a shorted capacitor of polar (Pca21) Hf0.5Zr0.5O2 (001) between Hf-ended HfN(111) electrodes, 8 cation planes thick, ordered alloy, rock-salt HfN strained to fit the film, abrupt single-domain model, polarization counted from cubic fluorite by LDA on r2SCAN+rVV10 geometries (remark: the same calculation in r2SCAN+rVV10 missed its lab check; the electrode is strained by up to 5.3%; includes any change in the interface's bonding) => change in electron barrier height on polarisation reversal (pointing away from the electrode minus towards it) 0.26 eV
short-circuited W(110)/Pca2_1-Hf0.5Zr0.5O2(001)/W(110) heterostructure, 8 cation planes thick, ordered alloy, bcc W strained to fit the film, abrupt single-domain model, polarization counted from cubic fluorite, with 1/2 H added for each outermost cation at its top interface, at the bottom electrode by r2SCAN+rVV10 (remark: this method missed its lab check; includes any change in the interface's bonding) => change in electron barrier height on polarisation reversal (pointing away from the electrode minus towards it) -0.31 eV, Φn(P away from electrode) − Φn(P toward electrode), scaled to a thick film -0.30 eV, effective interfacial screening length -0.024 Å
short-circuited Pt(111)/wurtzite Al0.67Sc0.33N(0001)/Pt(111) capacitor, 8 cation planes thick, ordered alloy with zigzag chains of the rarer cation, fcc Pt strained to fit the film, abrupt single-domain model, with 1/3 N removed for each outermost cation at its top interface, at the bottom electrode by PBEsol with a finer k-mesh on r2SCAN+rVV10 geometries (remark: the same calculation in r2SCAN+rVV10 missed its lab check; a band edge may be pinned at the Fermi level; includes any change in the interface's bonding) => change in electron barrier height on polarisation reversal (pointing away from the electrode minus towards it) -0.53 eV
a shorted capacitor of tetragonal (P4mm) PbZr0.5Ti0.5O3 (001) between NiO2-ended LaNiO3(001) electrodes, 17 cation planes thick, ending in PbO, ordered alloy, cubic perovskite LaNiO3 strained to fit the film, abrupt single-domain model by LDA on r2SCAN+rVV10 geometries (remark: the same calculation in r2SCAN+rVV10 missed its lab check; the electrode is strained by up to 5.1%; sensitive to spin; carriers spilled into the film in r2SCAN+rVV10, so barriers and fields reflect a pinned band edge, not the interface; includes any change in the interface's bonding) => change in electron barrier height on polarisation reversal (pointing away from the electrode minus towards it) 1.03 eV
short-circuited Al(111)/wurtzite Al0.67Sc0.33N(0001)/Al(111) capacitor, 8 cation planes thick, ordered alloy with zigzag chains of the rarer cation, fcc Al strained to fit the film, abrupt single-domain model, with 1/3 N removed and 1/3 O added for each outermost cation at its top interface, at the top electrode by TASK on r2SCAN+rVV10 geometries (remark: the same calculation in r2SCAN+rVV10 missed its lab check; an electrode reconstructed; includes any change in the interface's bonding) => change in electron barrier height on polarisation reversal (pointing away from the electrode minus towards it) 0.45 eV
a shorted capacitor of polar (Pca21) Hf0.5Zr0.5O2 (001) between Ti-ended TiN(111) electrodes, 8 cation planes thick, ordered alloy, rock-salt TiN strained to fit the film, abrupt single-domain model, polarization counted from cubic fluorite, with 1/2 O added for each outermost cation at its top interface, at the top electrode by LDA on r2SCAN+rVV10 geometries (remark: the same calculation in r2SCAN+rVV10 missed its lab check; includes any change in the interface's bonding) => change in electron barrier height on polarisation reversal (pointing away from the electrode minus towards it) 0.18 eV
short-circuited Pt(001)/PbTiO3(001)/Pt(001) capacitor with a tetragonal P4mm film, 17 cation planes thick, ending in PbO, fcc Pt strained to fit the film, single domain, with Ba in place of all the outermost cations at its top interface, at the top electrode by PBEsol with a finer k-mesh on r2SCAN+rVV10 geometries (remark: the same calculation in r2SCAN+rVV10 missed its lab check; carriers spilled into the film in r2SCAN+rVV10, so barriers and fields reflect a pinned band edge, not the interface; an interface reacted; includes any change in the interface's bonding) => change in electron barrier height on polarisation reversal (pointing away from the electrode minus towards it) 1.38 eV
a shorted capacitor of tetragonal (P4mm) BaTiO3 (001) between Pt(001) electrodes, 13 cation planes thick, ending in BaO, fcc Pt strained to fit the film, abrupt single-domain model by RPBE on r2SCAN+rVV10 geometries (remark: the same calculation in r2SCAN+rVV10 missed its lab check; includes any change in the interface's bonding) => change in electron barrier height on polarisation reversal (pointing away from the electrode minus towards it) -0.38 eV
tetragonal (P4mm) BaTiO3(001) sandwiched between RuO2-terminated SrRuO3(001) electrodes under short-circuit conditions, ferroelectric thickness 17 cation layers, BaO terminal planes, -1% strain along both in-plane axes, cubic perovskite SrRuO3 contacts strained to match the film, ideally abrupt interfaces, one domain by spin-polarized r2SCAN+rVV10 on geometries relaxed without spin (remark: the same calculation in r2SCAN+rVV10 missed its lab check; sensitive to spin; a band edge is near the Fermi level in r2SCAN+rVV10, so carriers may spill into the film; includes any change in the interface's bonding) => change in electron barrier height on polarisation reversal (pointing away from the electrode minus towards it) 0.89 eV
short-circuited Mo(110)/wurtzite Al0.67Sc0.33N(0001)/Mo(110) capacitor, bcc molybdenum constrained to the film's in-plane cell, ordered alloy 6 cationic layers thick with minority cations along zigzag chains, one domain, sharp interfaces by PBEsol on r2SCAN+rVV10 geometries (remark: the same calculation in r2SCAN+rVV10 missed its lab check; the film is so thin that its interfaces distort its middle; includes any change in the interface's bonding) => change in electron barrier height on polarisation reversal (pointing away from the electrode minus towards it) -0.47 eV
MFM capacitor of tetragonal (P4mm) BaTiO3 (001) with its TiN(001) top and bottom electrodes shorted, 16 cation planes thick, ending in TiO2 below and BaO above, rock-salt TiN strained to fit the film, abrupt single-domain model, at the bottom electrode by PBEsol on r2SCAN+rVV10 geometries (remark: the same calculation in r2SCAN+rVV10 missed its lab check; the electrode is strained by up to 6.1%; carriers spilled into the film in r2SCAN+rVV10, so barriers and fields reflect a pinned band edge, not the interface; rough, as the potential in the film isn't linear; includes any change in the interface's bonding) => change in electron barrier height on polarisation reversal (pointing away from the electrode minus towards it) 0.04 eV
a shorted capacitor of tetragonal (P4mm) BaTiO3 (001) between Co-ended CoAl(001) electrodes, 16 cation planes thick, ending in TiO2 below and BaO above, CsCl-type CoAl strained to fit the film, abrupt single-domain model, at the bottom electrode by PBEsol on r2SCAN+rVV10 geometries (remark: the same calculation in r2SCAN+rVV10 missed its lab check; carriers spilled into the film in r2SCAN+rVV10, so barriers and fields reflect a pinned band edge, not the interface; sensitive to spin; includes any change in the interface's bonding) => change in electron barrier height on polarisation reversal (pointing away from the electrode minus towards it) 0.55 eV
wurtzite Al0.67Sc0.33N(0001) film sandwiched between Ta-terminated TaN(111) electrodes under short-circuit conditions, 8-cation-layer film, minority cations ordered in zigzag chains, NaCl-type TaN electrodes strained to the film's lattice, monodomain, sharp interfaces by PBEsol with a finer k-mesh on r2SCAN+rVV10 geometries (remark: the same calculation in r2SCAN+rVV10 missed its lab check; the electrode is strained by up to 5.4%; a band edge is near the Fermi level in r2SCAN+rVV10, so carriers may spill into the film; includes any change in the interface's bonding) => change in electron barrier height on polarisation reversal (pointing away from the electrode minus towards it) 0.66 eV
wurtzite AlN(0001) film sandwiched between O-terminated IrO2(101) electrodes under short-circuit conditions, single-domain film, 8 cation layers, strained rutile IrO2 contacts lattice-matched to the film by PBEsol on r2SCAN+rVV10 geometries (remark: the same calculation in r2SCAN+rVV10 missed its lab check; an electrode reconstructed; an interface reacted; includes any change in the interface's bonding) => change in electron barrier height on polarisation reversal (pointing away from the electrode minus towards it) 0.33 eV
a shorted capacitor of tetragonal (P4mm) PbZr0.5Ti0.5O3 (001) between Al(001) electrodes, 17 cation planes thick, ending in PbO, ordered alloy, fcc Al strained to fit the film, abrupt single-domain model by TASK on r2SCAN+rVV10 geometries (remark: the same calculation in r2SCAN+rVV10 missed its lab check; an electrode reconstructed; includes any change in the interface's bonding) => change in electron barrier height on polarisation reversal (pointing away from the electrode minus towards it) 0.87 eV
short-circuited Ru(0001)/Pca2_1-Hf0.5Zr0.5O2(111)/Ru(0001) heterostructure, 6 cation planes thick, ordered alloy, hcp Ru strained to fit the film, abrupt single-domain model, polarization counted from cubic fluorite, with Y in place of all the outermost cations and 1/2 O removed for each outermost cation at its top interface, at the top electrode by PBEsol with a finer k-mesh on r2SCAN+rVV10 geometries (remark: the same calculation in r2SCAN+rVV10 missed its lab check; includes any change in the interface's bonding) => change in electron barrier height on polarisation reversal (pointing away from the electrode minus towards it) 0.45 eV
a shorted capacitor of polar (Pca21) Hf0.5Zr0.5O2 (111) between Ir(111) electrodes, 8 cation planes thick, ordered alloy, fcc Ir strained to fit the film, abrupt single-domain model, polarization counted from cubic fluorite by RPBE on r2SCAN+rVV10 geometries (remark: the same calculation in r2SCAN+rVV10 missed its lab check; includes any change in the interface's bonding) => change in electron barrier height on polarisation reversal (pointing away from the electrode minus towards it) -0.13 eV
short-circuited Ni(111)/wurtzite AlN(0001)/Ni(111) capacitor, 8 cation layers, fcc nickel pseudomorphic to the film, single ferroelectric domain, abrupt junctions by PBEsol on r2SCAN+rVV10 geometries (remark: the same calculation in r2SCAN+rVV10 missed its lab check; includes any change in the interface's bonding) => change in electron barrier height on polarisation reversal (pointing away from the electrode minus towards it) -0.23 eV
shorted metal-ferroelectric-metal structure of Pca2_1 ZrO2(111) with N-terminated WN(0001) as top and bottom electrodes, thickness 6 cation planes, NiAs-structured WN strained in plane to the ferroelectric, atomically sharp interfaces, monodomain, polarization with respect to the cubic fluorite phase by TASK on r2SCAN+rVV10 geometries (remark: the same calculation in r2SCAN+rVV10 missed its lab check; an electrode reconstructed; includes any change in the interface's bonding) => change in electron barrier height on polarisation reversal (pointing away from the electrode minus towards it) 1.05 eV
wurtzite GaN(0001) slab between two CoAl(110) contacts held at equal potential, single-domain film of 8 cation layers, abrupt interfaces, CsCl-type CoAl coherently strained to the film by RPBE on r2SCAN+rVV10 geometries (remark: the same calculation in r2SCAN+rVV10 missed its lab check; sensitive to spin; includes any change in the interface's bonding) => change in electron barrier height on polarisation reversal (pointing away from the electrode minus towards it) -0.78 eV
wurtzite Al0.67Sc0.33N(0001) film sandwiched between Ti-terminated TiN(111) electrodes under short-circuit conditions, 8 cation planes thick, ordered alloy with zigzag chains of the rarer cation, rock-salt TiN strained to fit the film, abrupt single-domain model, with 2/3 N added for each outermost cation at its top interface, at the bottom electrode by PBEsol with a finer k-mesh on r2SCAN+rVV10 geometries (remark: the same calculation in r2SCAN+rVV10 missed its lab check; the electrode is strained by up to 5.6%; an electrode reconstructed; includes any change in the interface's bonding) => change in electron barrier height on polarisation reversal (pointing away from the electrode minus towards it) -0.97 eV
short-circuited Hf(0001)/Pca2_1-HfO2(001)/Hf(0001) heterostructure, 8-cation-plane film, Hf (hcp) strained to match, abrupt contacts, single-domain state, P vs. cubic fluorite by LDA on r2SCAN+rVV10 geometries (remark: the same calculation in r2SCAN+rVV10 missed its lab check; the electrode is strained by up to 5.6%; includes any change in the interface's bonding) => change in electron barrier height on polarisation reversal (pointing away from the electrode minus towards it) -0.42 eV
short-circuited Mo(110)/Pca2_1-Hf0.5Zr0.5O2(001)/Mo(110) heterostructure, 8 cation planes thick, ordered alloy, bcc Mo strained to fit the film, abrupt single-domain model, polarization counted from cubic fluorite, with Ti in place of all the outermost cations at its top interface, at the bottom electrode by r2SCAN+rVV10 (remark: this method missed its lab check; includes any change in the interface's bonding) => change in electron barrier height on polarisation reversal (pointing away from the electrode minus towards it) 0.27 eV, Φn(P away from electrode) − Φn(P toward electrode), scaled to a thick film 0.25 eV, effective interfacial screening length 0.020 Å
a shorted capacitor of wurtzite GaN (0001) between B-ended ZrB2(0001) electrodes, 8 cation planes thick, AlB2-type ZrB2 strained to fit the film, abrupt single-domain model by LDA on r2SCAN+rVV10 geometries (remark: the same calculation in r2SCAN+rVV10 missed its lab check; sensitive to the k-mesh; a band edge is near the Fermi level in r2SCAN+rVV10, so carriers may spill into the film; includes any change in the interface's bonding) => change in electron barrier height on polarisation reversal (pointing away from the electrode minus towards it) -1.22 eV
a shorted capacitor of polar (Pca21) Hf0.5Zr0.5O2 (001) between RuAl(110) electrodes, 6 cation planes thick, ordered alloy, CsCl-type RuAl strained to fit the film, abrupt single-domain model, polarization counted from cubic fluorite by TASK on r2SCAN+rVV10 geometries (remark: the same calculation in r2SCAN+rVV10 missed its lab check; the film is so thin that its interfaces distort its middle; includes any change in the interface's bonding) => change in electron barrier height on polarisation reversal (pointing away from the electrode minus towards it) 0.09 eV
short-circuited Mo(110)/wurtzite GaN(0001)/Mo(110) capacitor, single-domain slab with 8 cation planes, bcc molybdenum strained to fit it, atomically abrupt interfaces by PBEsol on r2SCAN+rVV10 geometries (remark: the same calculation in r2SCAN+rVV10 missed its lab check; a band edge is near the Fermi level in r2SCAN+rVV10, so carriers may spill into the film; includes any change in the interface's bonding) => change in electron barrier height on polarisation reversal (pointing away from the electrode minus towards it) -1.06 eV
short-circuited WSi2(001)/Hf0.5Zr0.5O2(001)/WSi2(001) capacitor with a ferroelectric Pca2_1 film and Si-terminated electrodes, 8 cation planes thick, ordered alloy, tetragonal WSi2 strained to fit the film, abrupt single-domain model, polarization counted from cubic fluorite by LDA on r2SCAN+rVV10 geometries (remark: the same calculation in r2SCAN+rVV10 missed its lab check; includes any change in the interface's bonding) => change in electron barrier height on polarisation reversal (pointing away from the electrode minus towards it) -0.54 eV
a shorted capacitor of tetragonal (P4mm) PbZr0.5Ti0.5O3 (001) between IrO2-ended SrIrO3(001) electrodes, 17 cation planes thick, ending in PbO, ordered alloy, cubic perovskite SrIrO3 strained to fit the film, abrupt single-domain model by LDA on r2SCAN+rVV10 geometries (remark: the same calculation in r2SCAN+rVV10 missed its lab check; sensitive to spin; includes any change in the interface's bonding) => change in electron barrier height on polarisation reversal (pointing away from the electrode minus towards it) 1.10 eV
short-circuited W(110)/wurtzite Al0.75Sc0.25N(0001)/W(110) capacitor, bcc tungsten constrained to the film's in-plane cell, ordered alloy 8 cationic layers thick with minority cations along zigzag chains, one domain, sharp interfaces by LDA on r2SCAN+rVV10 geometries (remark: the same calculation in r2SCAN+rVV10 missed its lab check; the electrode is strained by up to 6.7%; includes any change in the interface's bonding) => change in electron barrier height on polarisation reversal (pointing away from the electrode minus towards it) -0.81 eV
short-circuited W(110)/wurtzite GaN(0001)/W(110) capacitor, 8 cation planes thick, bcc W strained to fit the film, single domain by LDA on r2SCAN+rVV10 geometries (remark: the same calculation in r2SCAN+rVV10 missed its lab check; an interface reacted; a band edge is near the Fermi level in r2SCAN+rVV10, so carriers may spill into the film; includes any change in the interface's bonding) => change in electron barrier height on polarisation reversal (pointing away from the electrode minus towards it) -0.96 eV
wurtzite Al0.67Sc0.33N(0001) film sandwiched between Ta-terminated TaC(111) electrodes under short-circuit conditions, 8-cation-layer film, minority cations ordered in zigzag chains, NaCl-type TaC electrodes strained to the film's lattice, monodomain, sharp interfaces by LDA on r2SCAN+rVV10 geometries (remark: the same calculation in r2SCAN+rVV10 missed its lab check; carriers spilled into the film in r2SCAN+rVV10, so barriers and fields reflect a pinned band edge, not the interface; includes any change in the interface's bonding) => change in electron barrier height on polarisation reversal (pointing away from the electrode minus towards it) 1.09 eV
wurtzite Al0.75Y0.25N(0001) film sandwiched between N-terminated NbN(111) electrodes under short-circuit conditions, 8-cation-layer film, minority cations ordered in zigzag chains, NaCl-type NbN electrodes strained to the film's lattice, monodomain, sharp interfaces by r2SCAN+rVV10 (remark: this method missed its lab check; the electrode is strained by up to 7.4%; an electrode reconstructed; includes any change in the interface's bonding) => change in electron barrier height on polarisation reversal (pointing away from the electrode minus towards it) 0.28 eV, Φn(P away from electrode) − Φn(P toward electrode), scaled to a thick film 0.29 eV, effective interfacial screening length 0.011 Å